DFT results

Crystal	System	Method	Remark	Core-level O 1s binding energy (from the vacuum level of the adsorbate-free surface, calibrated to one measured line) [eV]	Core-level O 1s binding-energy shift (relative to the substrate's own line) [eV]
amorphous SiO2 with 4.1 OH per nm²	O atom (in CO2; bonded to C, and to Si of the surface; accepting an H bond from O) of reacted CO2 (inserted into a surface Si-O bond), coverage 0.69 per nm²	HSE06 ΔSCF on r²SCAN+rVV10 geometries	its lab check passed, but had no case like this; one small patch, and a learned potential made the glass; the surface is metastable, as it has a lower form; other products may be lower	539.55	1.38
bare monoclinic HfO2(-111)	surface O atom (bonded to 3 Hf, and to Mo of the adsorbate; 0.4 Å below the adsorbate-free surface's top heavy atom) beside reacted MoF6 (split into F5Mo (on Hf and O) and F (on Hf)), coverage 0.76 per nm²	PBEsol ΔSCF on r²SCAN+rVV10 geometries	its lab check passed, but had no case like this; other products may be lower	535.84	0.19